Computed values

Pd2InSb in P-6m2, hexagonal, Ga on the Sb site, substitution level 1/8; LDA; density of states within about 0.4 eV of the Fermi energy 0.477 states/eV per atom
(110) Nb8Rh surface in I4/mmm, tetragonal, 6.8-Å-thick slab; TM (remark: doubtful: it includes the strain energy of another functional's geometry); surface energy per unit area 2.9 J/m²
Ni3AgSn3 in Cm, (010) surface, 4.1 Å film; r²SCAN+rVV10; calculated band gap 0.0 eV
LaScNiS3 in P2_1/m, monoclinic; PBEsol; lowest zone-center optical phonon frequency (negative if imaginary) 71.42 cm^-1
La2PTe in R3m, (11-20) surface, 17.0 Å film; PBEsol; surface energy per unit area 1.0 J/m²
Te4O9 in R-3, rhombohedral, Nb on the Te site (6-fold site), substitution level 1/8; LDA (remark: doubtful: it includes the strain energy of another functional's geometry); ΔE_sub -4.6 eV
Ti4Cu3 in P6/mmm; r2SCAN; elastic stiffness c33 209.7 GPa; elastic stiffness c44 54.76 GPa; Poisson's ratio from the Hill-averaged bulk and shear moduli 0.332; speed of sound (longitudinal, polycrystalline) 5.732 km s⁻¹; polycrystalline transverse sound velocity 2.875 km s⁻¹; Debye temperature ΘD from the average sound velocity 394.5 K
Au3Ag2In in Pmmn, orthorhombic, neutral Au-on-Ag antisite, 24-atom cell, chemical potentials of the pure elements; HSE06 (remark: doubtful: it includes the strain energy of another functional's geometry); formation enthalpy -0.1 eV